Simulation summary

[HISS] cubic molybdenum(IV) oxide (MoO2) (space group Fm-3m, no. 225): calculated VBM–CBM gap = 3.69 eV
[LDA+U] orthorhombic plutonium(III) iodide (PuI3) (space group Cmcm, no. 63): largest single-site spin moment (m_max) = 4.897 μ_B